MACE-MPA-0 (machine-learned potential) run on Hf2 Ir1 Mn3 Ti2 [Pmmm, #47], (100) in-plane biaxial strain of +1.6% finished: E(ε) − E(0) = 6.712 meV atom⁻¹, average in-plane stress (tensile positive) = 4.343 GPa
MACE-MPA-0 (machine-learned potential) run on Co1 Fe14 Pt1 [I4/mmm, #139] finished: arithmetic mean of the Voigt and Reuss shear moduli = 88.92 GPa, isotropic Young's modulus in the Voigt–Reuss–Hill (VRH) scheme = 232.9 GPa, elastic modulus C11 = 273.7 GPa, elastic modulus C12 = 166.7 GPa, elastic modulus C13 = 169.3 GPa, elastic modulus C33 = 276.3 GPa
r²SCAN run on Mg4 Mn1 Se4 Te1 [I-4, #82] finished: formation enthalpy = -1.27 eV per atom
PBEsol run on Cd2GeS4 [I-42m] finished: elastic modulus C13 = 29.54 GPa, elastic modulus C33 = 43.06 GPa, elastic modulus C44 = 23.00 GPa, Poisson's ratio (Voigt–Reuss–Hill average) = 0.308, vL (polycrystal) = 3.564 km s⁻¹, shear sound speed (polycrystalline) = 1.878 km s⁻¹